r²SCAN predicts that Pt6Cu5Sn (Immm) has a shortest Pt–Cu distance of 2.59 Å and a shortest Pt–Sn distance of 2.71 Å. r2SCAN+SOC predicts that Ti2MnFeIr2Al2 (P-4m2) has a magnetocrystalline anisotropy constant of -7.34 MJ/m³, a magneto-crystalline anisotropy energy E_MCA of -2.6 meV per magnetic atom and a spin magnetisation of 0.22 T. r2SCAN+rVV10 predicts that Cs2Pb2Se3 (C2/c) has an energy above hull (E_hull) of 1 meV per atom, an atomization energy per atom of 3.25 eV per atom, a density of 5.98 g/cc and a ΔE_f with SOC of -0.940 eV per atom. r²SCAN gives SmMnSi2 (Cmcm) an occupation n_5d per Sm atom of 2.4, a DOS-weighted average of E − E_F over occupied Sm 5d states of -2.74 eV, an occupation n_3d per Mn atom of 5.8, a DOS-weighted average of E − E_F over occupied Mn 3d states of -2.58 eV, an occupation n_3p per Si atom of 3.0 and a DOS-weighted average of E − E_F over occupied Si 3p states of -3.69 eV. r²SCAN gives Sr2Pd3Ga2 (C2/m) an abs. cross section per particle volume (small sphere in water, 400–700 nm) of 26 μm²/μm³ and an abs. cross section per particle volume (small sphere in water, 700–1350 nm) of 6.6 μm²/μm³. r2SCAN+rVV10 gives SrB2Se6 (Cmc21) a strontium electric field gradient (V_zz) of -2.62 ×10²¹ V/m², an EFG asymmetry parameter η at the Sr site of 0.23, an abs(C_Q) for Sr of 19.3 MHz, a highest-frequency Sr NQR line of 3.20 MHz, a boron electric field gradient (V_zz) of -0.29 ×10²¹ V/m² and an EFG asymmetry parameter η at the B site of 0.84. r²SCAN predicts that ScFeNiAl (F-43m) has an interband ε_2 at 0.5 eV of 98, an interband ε_2 at 0.75 eV of 53, an interband ε_2 at 1 eV of 41, an interband ε_2 at 1.25 eV of 30, an interband ε_2 at 1.5 eV of 24 and an interband ε_2 at 2 eV of 15. r²SCAN gives Ca2YAg3 (P4/mmm) a shortest Y–Ag distance of 3.09 Å and a shortest Ca–Ag distance of 3.19 Å. r²SCAN predicts that Ta2PdAl3 (P63/mmc) has an interband ε_2 at 0.5 eV of 56, an interband ε_2 at 0.75 eV of 46, an interband ε_2 at 1 eV of 40, an interband ε_2 at 1.25 eV of 35, an interband ε_2 at 1.5 eV of 26 and an interband ε_2 at 2 eV of 20. r²SCAN predicts that La3PdGa5O14 (P321) has a shortest Ga–O distance of 1.81 Å, a shortest Pd–O distance of 2.01 Å and a shortest La–O distance of 2.41 Å. r2SCAN+rVV10 gives RbBeSbTe3 (P21/m) an energy above hull (E_hull) of 35 meV per atom, an atomization energy per atom of 3.03 eV per atom, a density of 4.83 g/cc and a ΔE_f with SOC of -0.513 eV per atom. HSE06 gives Fr2LiAl3F12 (R-3m) a calculated bandgap energy of 9.3 eV.